Calculated properties

Formula & Symmetry & Theory & C44 [GPa] & Voigt-Reuss-Hill Poisson ratio ν_VRH & Longitudinal wave velocity of the polycrystalline aggregate [km s⁻¹] & v_t (polycrystal) [km s⁻¹] & θ_D^el [K] \\
\hline
MgRh5 & P-62m, no. 189 & MACE-MPA-0 (machine-learned potential) & 64.43 & 0.310 & 5.407 & 2.838 & 389.1 \\